formula & symmetry & functional & Js [T] & degree of spin polarisation at the Fermi energy [%] \\
\hline
RaEuTe2 & R-3m & r2SCAN+rVV10 & 0.50 & 98 \\